Calculated properties

[HSE06@PBE] monoclinic Al1 Ga1 In1 Li3 O6 (Cm, no. 8): calculated energy gap = 4.99 eV
[WC] tetragonal ordered Al0.5Ga0.5Sb (P-4m2, no. 115): calculated energy gap = 0.42 eV
[HSE06] orthorhombic Li4 O4 Si1 (Cmcm, no. 63): calculated energy gap = 7.30 eV
[HSEsol] hexagonal ordered In0.5Ga0.5Se (P6_3mc, no. 186): calculated energy gap = 1.12 eV
[optB88-vdW] FeOCl-type HfNCl, isolated sheet, 2-layer: calculated energy gap = 2.36 eV; vs measured: bulk HfNCl (β, R-3m): band gap = 3.5 eV (indirect, approximate)
[PBEsol] ferroelectric orthorhombic ZrO2: calculated energy gap = 3.79 eV; vs measured: ZrO2 (phase not stated): band gap = 5.8 eV
[AM05] orthorhombic In1 Ni2 Sb1(100) slab (Pmn2_1, no. 31), 7.6 Å thick layer: calculated energy gap = 0.00 eV
[PBE] hexagonal Ge6 Mn6 Nd1 (P6/mmm, no. 191): calculated energy gap = 0.00 eV
[HSE06@PBE] hexagonal As1 I2 K1 Sr2 (P-6m2, no. 187): calculated energy gap = 1.69 eV
[PBE] monoclinic ordered WSe1.5S0.5 (Cm, no. 8): calculated energy gap = 0.84 eV
[HSE06@PBE] monoclinic ordered Sn0.5Ge0.5O2(010) slab (P2_1/c, no. 14), 4.7 Å thick layer: calculated energy gap = 3.47 eV
[HSE06+D3(BJ)] K4Se5S (Cm): calculated energy gap = 1.59 eV